Computed values

rev-vdW-DF2 predicts that a bilayer of GaSe-type In2SSe (S-In-In-Se from the bottom) in AbbA AccA stacking (sites lettered from the bottom, anions in capitals) (remark: not checked against measurements; sensitive to the choice of valence shells) has a stacking energy relative to AbbA BaaB of 82.02 meV per unit cell and a distance from the top atomic plane of the lower layer to the bottom atomic plane of the upper layer of 3.717 Å.